First-principles data

[SevenNet-0 (machine-learned potential)] rhombohedral InSc3O6 in No. 146: compression modulus = 164 GPa